First-principles data

According to r2SCAN+rVV10, the reaction Si-O + HCl → Si-Cl + H-O of one molecule with one Si-O bond in SiO₂ glass (attack on the Si of an SiO4 unit at one 1.62 Å bond chosen for a low saddle point, leaving O shared by 2 Si with a bridging angle of 128°) (remark: barely checked against measurements; a learned potential made the glass; probably about 0.2 eV too low, to judge by coupled cluster on molecules; the highest of 2 saddles; a higher saddle may lie on the way) has a relative TS energy ΔE_TS (w.r.t. the gas-phase reactant and guest-free glass) of 0.68 eV and an activation energy relative to the molecule's lowest-energy state next to the bond of 1.02 eV.